Relaxed structures from a DFT study of these cases:
- a C dangling bond (backed by three Si) with added S near the interface of SiO2 on the polar faces of 4H-SiC
- a C dangling bond (backed by three Si) near the interface of SiO2 on the polar faces of 4H-SiC

They can include metastable forms and reference structures, such as a clean host or a free molecule. Learned potentials proposed many of the starting structures, and made any amorphous part.

A periodic cell (C91H7O63SSi120, charge -1), relaxed in HSE06:
282
Lattice="11.0972 0 0 -0.4268 11.089 0 -0.8096 0.6209 25.9901" pbc="T T T"
C 4.04 4.621 0.521
C 4.929 1.629 0.619
C 6.134 6.857 0.725
C 3.143 7.606 0.661
C 8.253 9.026 0.721
C 2.303 10.59 0.748
C 10.85 0.115 0.751
C 7.95 1.048 0.779
C 10.015 3.035 0.798
C 7.02 3.886 0.802
C 0.948 5.3 0.755
C 9.166 6.058 0.812
C 0.169 8.288 0.816
C 5.287 9.81 0.79
C 1.886 2.383 0.913
Si 2.733 5.837 1.193
Si 3.624 2.885 1.252
Si 5.717 5.121 1.304
Si 4.852 8.08 1.341
Si 1.884 8.839 1.332
Si 7.016 10.324 1.283
Si 4.014 11.05 1.345
Si 1.451 0.663 1.414
Si 6.576 2.172 1.368
Si 0.594 3.574 1.423
Si 8.732 4.305 1.396
Si 7.836 7.315 1.359
Si 9.97 9.506 1.373
Si 9.634 1.357 1.508
Si -0.241 6.585 1.451
C 2.74 5.834 3.146
C 3.63 2.896 3.2
C 5.717 5.108 3.212
C 7.863 7.316 3.246
C 4.864 8.07 3.23
C 1.892 8.807 3.236
C 7.021 10.31 3.206
C 4.024 11.037 3.241
C 1.455 0.651 3.302
C 9.6 1.383 3.349
C 6.581 2.151 3.259
C 0.604 3.615 3.304
C 8.728 4.352 3.276
C -0.239 6.573 3.306
C 9.988 9.521 3.266
Si 2.337 4.117 3.834
Si 4.437 6.338 3.83
Si 1.487 7.072 3.85
Si 6.578 8.57 3.838
Si 6.157 0.427 3.864
Si 3.177 1.176 3.863
Si 0.205 1.891 3.935
Si 8.291 2.627 3.893
Si 5.304 3.386 3.865
Si 10.433 4.845 3.908
Si 7.428 5.59 3.857
Si 9.568 7.806 3.891
Si 3.593 9.31 3.862
Si 0.607 10.019 3.893
Si 8.716 10.748 3.902
C 2.338 4.122 5.749
C 4.446 6.342 5.738
C 6.581 8.564 5.742
C 6.161 0.415 5.762
C 3.178 1.17 5.772
C 0.194 1.895 5.812
C 8.291 2.629 5.779
C 5.311 3.381 5.766
C 10.433 4.851 5.787
C 7.435 5.594 5.754
C 1.486 7.072 5.752
C 9.575 7.808 5.778
C 3.598 9.304 5.764
C 0.611 10.022 5.791
C 8.716 10.752 5.787
Si 1.476 0.664 6.406
Si 9.573 1.393 6.388
Si 6.58 2.135 6.381
Si 3.608 2.89 6.391
Si 0.634 3.628 6.385
Si 8.72 4.359 6.376
Si 5.723 5.111 6.365
Si 2.755 5.842 6.383
Si -0.224 6.58 6.372
Si 7.856 7.327 6.362
Si 4.876 8.067 6.369
Si 1.9 8.795 6.391
Si 10.002 9.529 6.403
Si 7.007 10.276 6.395
Si 4.029 11.024 6.392
C 7.856 7.333 8.241
C 1.475 0.67 8.299
C 9.572 1.39 8.263
C 6.577 2.125 8.267
C 3.609 2.885 8.293
C 0.64 3.629 8.265
C 8.725 4.357 8.257
C 5.722 5.114 8.251
C 2.755 5.843 8.285
C -0.216 6.584 8.251
C 4.881 8.065 8.268
C 1.903 8.797 8.285
C 10.006 9.536 8.29
C 7.009 10.28 8.291
C 4.03 11.021 8.292
Si 10.036 3.105 8.849
Si 6.986 3.858 8.837
Si 9.158 6.116 8.824
Si 7.87 0.918 8.917
Si 4.879 1.652 8.941
Si 1.906 2.401 8.926
Si 4.029 4.609 8.918
Si 1.048 5.348 8.911
Si 6.159 6.833 8.888
Si 3.185 7.567 8.916
Si 0.194 8.302 8.902
Si 8.291 9.046 8.903
Si 5.304 9.785 8.921
Si 2.328 10.523 8.916
Si -0.668 11.267 8.909
C 10.05 3.094 10.711
C 6.98 3.848 10.688
C 9.16 6.122 10.673
C 7.876 0.924 10.828
C 1.906 2.411 10.832
C 4.035 4.61 10.825
C 1.049 5.344 10.821
C 6.163 6.832 10.785
C 3.191 7.569 10.822
C 0.192 8.296 10.793
C 8.293 9.046 10.798
C 5.307 9.785 10.826
C 2.325 10.525 10.806
C -0.671 11.275 10.801
C 4.878 1.651 10.87
Si 8.73 4.355 11.089
Si 1.47 0.676 11.406
Si 5.769 5.094 11.385
Si -0.26 6.562 11.395
Si 7.88 7.3 11.385
Si 1.895 8.8 11.418
Si 10.011 9.543 11.394
Si 7.018 10.281 11.437
Si 9.585 1.427 11.453
Si 6.603 2.165 11.45
Si 3.599 2.902 11.499
Si 0.601 3.623 11.455
Si 2.763 5.845 11.45
Si 4.899 8.062 11.461
Si 4.02 10.999 11.479
C 8.739 4.338 12.813
C 1.476 0.678 13.263
C 5.818 5.082 13.264
C -0.286 6.532 13.296
C 7.9 7.269 13.28
C 1.878 8.797 13.294
C 10.016 9.558 13.263
C 7.02 10.281 13.325
C 9.583 1.454 13.43
C 6.62 2.178 13.382
C 0.563 3.627 13.407
C 2.785 5.861 13.353
C 4.919 8.057 13.4
C 4.019 10.981 13.4
C 3.582 2.923 13.461
Si 10.193 4.793 13.841
Si 7.638 5.437 13.787
Si 9.595 7.815 13.843
Si 8.356 2.882 13.872
Si 4.556 6.301 13.914
Si 1.421 7.072 13.892
Si 0.617 10.047 13.883
Si 8.729 10.776 13.925
Si 6.17 0.429 13.963
Si 3.161 1.147 13.96
Si 0.227 1.874 13.989
Si 5.349 3.417 13.957
Si 2.247 4.199 14.035
Si 6.664 8.527 13.955
Si 3.558 9.217 14.031
C 8.719 4.408 15.129
H 1.262 7.143 15.339
O 4.8 6.17 15.541
O 9.537 7.945 15.473
O 0.669 10.215 15.527
O 6.065 0.431 15.578
O 2.954 1.023 15.589
O 0.438 1.661 15.647
O 5.517 3.638 15.585
O 1.995 4.495 15.648
O 6.991 8.563 15.585
O 3.34 8.946 15.649
O 8.734 10.513 15.554
Si 8.485 9.005 16.121
Si 1.531 0.542 16.221
H 8.701 4.449 16.213
Si 5.191 4.925 16.51
H 10.414 1.807 17.044
Si 6.225 0.752 17.139
Si 2.406 5.15 17.08
O 2.457 6.765 17.075
Si 3.094 8.258 17.112
O 7.461 1.773 17.297
O 3.883 4.584 17.39
O 6.273 5.295 17.642
O 4.896 1.477 17.723
O 8.744 8.956 17.686
O 4.544 8.201 17.805
O 1.227 11.491 17.819
O 10.034 1.574 17.899
O 6.063 10.417 17.872
O 2.103 9.11 18.06
O 1.509 4.605 18.302
Si 8.62 2.157 18.357
O 8.701 3.781 18.485
O 8.934 6.488 18.675
Si 5.576 9.088 18.663
Si 8.39 7.995 18.932
Si 1.497 10.324 18.944
Si 4.559 2.228 19.123
O 6.781 8.09 19.057
O 3 2.619 19.237
Si 5.881 5.05 19.239
O 5.489 3.497 19.389
Si 8.695 5.08 19.456
Si 1.896 3.723 19.622
O 8.21 1.428 19.736
H 4.832 5.946 19.712
O 0.099 9.986 19.656
O 4.865 9.576 20.012
O 0.541 3.011 20.133
O 7.227 5.238 20.116
O 2.527 10.681 20.16
O 4.973 1.18 20.264
O 9.065 8.589 20.253
O 9.805 4.866 20.593
Si 4.07 10.796 20.695
O 2.452 4.67 20.836
Si -0.975 9.666 20.823
Si 8.719 1.15 21.244
Si -0.498 3.607 21.239
O 9.309 10.98 21.284
O 9.556 2.473 21.661
O 1.036 6.683 21.732
O 7.401 0.88 22.141
Si 1.669 5.247 22.146
O -0.236 8.975 22.077
O 4.535 10.744 22.24
O 0.431 4.213 22.424
Si 0.182 7.588 22.772
Si 5.687 11.571 23.059
O 9.946 6.751 23.208
O 2.557 5.508 23.461
O 5.449 1.73 23.79
O 3 1.26 24.094
O 8.855 4.423 24.125
O 1.134 7.811 24.056
O 9.506 1.875 24.2
O 4.126 3.695 24.2
O -0.029 11.186 24.248
O 5.032 5.992 24.347
O 3.893 8.198 24.31
O 6.623 8.249 24.309
O 6.19 10.676 24.295
O 2.206 10.049 24.413
O 8.729 10.275 24.376
Si 9.562 5.862 24.5
Si 3.639 5.14 24.615
Si 4.172 2.183 24.68
Si 5.269 7.512 24.848
Si 2.378 8.533 24.799
Si 7.3 9.657 24.853
Si 1.463 11.432 24.86
Si 9.631 11.59 24.854
S 1.034 2.892 25.114
Si 8.805 3.071 25.054
O -0.142 5.77 25.337
O 7.41 2.174 25.418
O 8.477 6.721 25.362
H 6.236 4.488 25.698
H -0.665 8.865 25.711
H 4.441 10.432 25.686

A periodic cell (C91H7O63SSi120, charge +2, net moment 1 μB), relaxed in HSE06:
282
Lattice="11.0972 0 0 -0.4268 11.089 0 -0.8096 0.6209 25.9901" pbc="T T T"
C 4.062 4.647 0.508
C 3.153 7.634 0.636
C 4.916 1.644 0.668
C 1.919 2.447 0.731
C 0.977 5.253 0.726
C 6.144 6.867 0.716
C 8.257 9.029 0.713
C 10.824 0.11 0.756
C 7.927 1.044 0.759
C 9.992 3.024 0.79
C 7.015 3.888 0.798
C 9.183 6.048 0.807
C 0.174 8.279 0.811
C 5.283 9.822 0.787
C 2.291 10.59 0.765
Si 2.759 5.857 1.188
Si 3.667 2.941 1.282
Si 5.733 5.14 1.31
Si 7.844 7.318 1.349
Si 4.865 8.09 1.344
Si 7.012 10.321 1.284
Si 1.403 0.657 1.387
Si 6.58 2.179 1.386
Si 8.716 4.309 1.403
Si -0.243 6.576 1.437
Si 1.88 8.825 1.356
Si 9.963 9.49 1.385
Si 4.019 11.051 1.375
Si 9.601 1.347 1.515
Si 0.527 3.581 1.461
C 2.743 5.844 3.132
C 3.619 2.907 3.188
C 5.721 5.114 3.208
C 7.873 7.314 3.233
C 4.868 8.074 3.225
C 1.896 8.81 3.236
C 7.021 10.312 3.201
C 4.023 11.039 3.248
C 1.455 0.684 3.255
C 9.588 1.384 3.345
C 6.581 2.155 3.261
C 0.608 3.598 3.295
C 8.728 4.353 3.272
C -0.222 6.561 3.286
C 9.991 9.522 3.262
Si 2.339 4.131 3.841
Si 4.444 6.344 3.834
Si 6.586 8.569 3.839
Si 6.16 0.429 3.874
Si 3.179 1.182 3.863
Si 0.19 1.885 3.945
Si 8.286 2.631 3.907
Si 5.308 3.394 3.868
Si 10.427 4.847 3.911
Si 7.43 5.595 3.864
Si 1.491 7.075 3.857
Si 9.575 7.801 3.888
Si 3.599 9.31 3.871
Si 0.609 10.027 3.88
Si 8.712 10.746 3.91
C 2.331 4.126 5.744
C 4.447 6.343 5.734
C 1.484 7.075 5.748
C 6.586 8.564 5.737
C 6.161 0.42 5.762
C 3.175 1.175 5.758
C 0.191 1.896 5.809
C 8.29 2.634 5.784
C 5.307 3.384 5.759
C 10.434 4.85 5.782
C 7.437 5.596 5.754
C 9.581 7.807 5.768
C 3.599 9.307 5.76
C 0.615 10.034 5.769
C 8.717 10.757 5.788
Si 1.476 0.668 6.405
Si 9.571 1.399 6.402
Si 6.578 2.141 6.389
Si 3.605 2.892 6.389
Si 0.628 3.627 6.397
Si 8.719 4.362 6.385
Si 5.724 5.112 6.369
Si 2.753 5.848 6.383
Si -0.225 6.581 6.378
Si 7.862 7.327 6.365
Si 4.877 8.07 6.366
Si 1.9 8.801 6.387
Si 10.006 9.533 6.395
Si 7.006 10.279 6.395
Si 4.029 11.029 6.391
C 7.862 7.334 8.245
C 1.477 0.67 8.288
C 9.573 1.402 8.277
C 6.577 2.136 8.273
C 3.607 2.884 8.281
C 0.63 3.627 8.278
C 8.724 4.362 8.264
C 5.723 5.111 8.256
C 2.749 5.846 8.274
C -0.224 6.582 8.255
C 4.878 8.071 8.257
C 1.899 8.8 8.275
C 10.011 9.538 8.276
C 7.007 10.286 8.282
C 4.029 11.027 8.285
Si 9.156 6.107 8.844
Si 7.868 0.922 8.917
Si 4.88 1.656 8.943
Si 1.907 2.397 8.919
Si 10.02 3.121 8.883
Si 6.998 3.862 8.855
Si 4.017 4.608 8.899
Si 1.046 5.35 8.911
Si 6.153 6.842 8.869
Si 3.181 7.57 8.906
Si 0.193 8.3 8.901
Si 8.295 9.059 8.884
Si 5.302 9.791 8.914
Si 2.328 10.524 8.912
Si -0.663 11.267 8.902
C 6.992 3.86 10.726
C 9.15 6.112 10.713
C 7.876 0.928 10.82
C 1.911 2.402 10.816
C 10.023 3.119 10.773
C 4.008 4.606 10.801
C 1.044 5.343 10.814
C 6.152 6.845 10.763
C 3.186 7.571 10.808
C 0.188 8.287 10.793
C 8.296 9.072 10.775
C 5.304 9.792 10.815
C 2.328 10.523 10.796
C -0.662 11.272 10.786
C 4.885 1.657 10.875
Si 8.715 4.369 11.217
Si 5.723 5.102 11.314
Si 7.872 7.345 11.315
Si 1.476 0.671 11.401
Si 9.591 1.405 11.444
Si 0.623 3.615 11.443
Si 2.75 5.853 11.441
Si -0.255 6.555 11.414
Si 4.884 8.076 11.448
Si 1.894 8.802 11.413
Si 10.019 9.544 11.387
Si 7.009 10.293 11.428
Si 6.612 2.16 11.466
Si 3.599 2.897 11.498
Si 4.018 11.001 11.479
C 8.685 4.392 13.04
C 5.735 5.107 13.207
C 7.873 7.344 13.233
C 1.487 0.668 13.253
C 0.609 3.597 13.349
C 2.766 5.867 13.341
C -0.284 6.505 13.328
C 1.874 8.796 13.283
C 10.018 9.537 13.254
C 7.013 10.297 13.312
C 9.609 1.409 13.377
C 6.651 2.177 13.408
Si 7.448 5.611 13.439
C 4.9 8.074 13.385
C 4.019 10.985 13.398
C 3.603 2.925 13.464
Si 9.601 7.804 13.842
Si 8.425 2.772 13.947
Si 10.307 4.732 13.907
Si 4.503 6.335 13.906
Si 1.421 7.081 13.901
Si 6.622 8.576 13.947
Si 0.62 10.042 13.878
Si 8.734 10.753 13.91
Si 6.163 0.432 13.971
Si 3.164 1.145 13.963
Si 0.24 1.857 13.978
Si 5.37 3.415 13.956
Si 2.259 4.194 14.02
Si 3.541 9.229 14.034
C 9.357 3.806 15.287
H 1.269 7.16 15.347
O 4.796 6.178 15.514
O 9.489 7.912 15.462
O 0.667 10.204 15.518
O 8.733 10.5 15.538
O 6.065 0.435 15.581
O 2.95 1.02 15.588
O 0.43 1.643 15.633
O 5.616 3.696 15.559
O 1.956 4.499 15.619
O 6.97 8.567 15.563
O 3.319 8.941 15.643
Si 8.463 9 16.118
Si 1.526 0.532 16.216
H 9.287 3.927 16.362
Si 5.192 4.946 16.504
Si 6.222 0.737 17.149
H 10.388 1.753 17.112
Si 2.391 5.136 17.057
O 2.449 6.748 17.064
Si 3.068 8.249 17.111
O 7.454 1.76 17.322
O 3.869 4.547 17.328
O 6.252 5.322 17.648
O 4.889 1.455 17.731
O 8.732 8.945 17.679
O 4.526 8.187 17.784
O 1.209 11.482 17.813
O 6.071 10.393 17.854
O 10.011 1.54 17.973
O 2.066 9.092 18.06
O 1.5 4.583 18.281
Si 8.596 2.15 18.398
O 8.699 3.777 18.5
Si 5.569 9.063 18.636
O 8.937 6.484 18.69
Si 8.377 7.988 18.93
Si 1.468 10.316 18.939
O 6.768 8.064 19.041
Si 4.554 2.219 19.125
O 2.993 2.608 19.242
Si 5.867 5.05 19.244
O 5.478 3.494 19.377
Si 8.683 5.079 19.468
Si 1.892 3.715 19.605
H 4.809 5.936 19.72
O 0.065 10.02 19.675
O 8.155 1.47 19.795
O 4.852 9.559 19.978
O 7.213 5.234 20.123
O 0.541 3.019 20.157
O 2.506 10.665 20.152
O 4.954 1.172 20.278
O 9.038 8.6 20.255
O 9.787 4.867 20.621
Si 4.055 10.771 20.656
O 2.454 4.686 20.806
Si 10.074 9.695 20.821
Si -0.501 3.615 21.249
Si 8.672 1.181 21.291
O 9.232 10.982 21.326
O 9.567 2.476 21.715
O 1.086 6.741 21.727
Si 1.694 5.285 22.104
O -0.276 9.009 22.093
O 7.344 0.97 22.224
O 4.525 10.677 22.206
O 0.444 4.261 22.43
Si 0.217 7.638 22.75
Si 5.624 11.516 23.059
O 10.042 6.728 23.237
O 2.588 5.527 23.436
O 5.177 1.503 23.874
O 8.838 4.412 24.113
O 1.151 7.91 24.055
O 4.149 3.698 24.227
O 9.548 1.907 24.263
O 5.072 5.994 24.332
O 3.936 8.206 24.293
O 6.689 8.205 24.323
O 2.361 10.133 24.349
O 6.189 10.632 24.28
O -0.024 11.283 24.333
O 2.58 1.624 24.405
O 8.739 10.271 24.364
Si 9.603 5.808 24.463
Si 3.674 5.168 24.588
Si 4.078 2.214 24.773
Si 5.306 7.51 24.84
Si 2.438 8.574 24.774
Si 7.31 9.641 24.845
Si 1.468 11.326 24.914
Si 9.586 11.579 24.877
Si 8.735 3.067 25.051
S 0.961 3.427 25.069
O -0.044 5.502 25.329
O 7.345 2.179 25.382
O 8.644 6.73 25.378
H 6.227 4.49 25.694
H -0.655 8.859 25.706
H 4.454 10.454 25.684
